Computed values

According to r2SCAN+U+rVV10, NiOBr (No. 129) has a n(Ni 3d) per atom summed over filled states of 8.2, a mean energy of the filled nickel 3d states measured from the Fermi level of -3.35 eV, a n(O 2p) per atom summed over filled states of 5.2, a mean energy of the filled oxygen 2p states measured from the Fermi level of -3.40 eV, a n(Br 4p) per atom summed over filled states of 5.0 and a mean energy of the filled bromine 4p states measured from the Fermi level of -3.31 eV. According to r2SCAN, LaCuSi (Immm) has a n(La 5d) per atom summed over filled states of 2.2, a mean energy of the filled lanthanum 5d states measured from the Fermi level of -2.27 eV, a n(La 4f) per atom summed over filled states of 0.2, a mean energy of the filled lanthanum 4f states measured from the Fermi level of -1.69 eV, a n(Cu 3d) per atom summed over filled states of 9.7 and a mean energy of the filled copper 3d states measured from the Fermi level of -3.20 eV. At the r2SCAN level, ordered Au$_3$In$_{1.5}$Al$_{0.5}$ (No. 11) shows a n(Al 3p) per atom summed over filled states of 2.4 and a mean energy of the filled aluminum 3p states measured from the Fermi level of -4.64 eV. At the r2SCAN level, Hf$_2$Ti$_4$Al$_3$N$_3$ (No. 15) shows a n(Hf 5d) per atom summed over filled states of 2.8, a mean energy of the filled hafnium 5d states measured from the Fermi level of -2.82 eV, a n(Ti 3d) per atom summed over filled states of 2.7, a mean energy of the filled titanium 3d states measured from the Fermi level of -2.53 eV, a n(Al 3p) per atom summed over filled states of 2.4 and a mean energy of the filled aluminum 3p states measured from the Fermi level of -3.18 eV.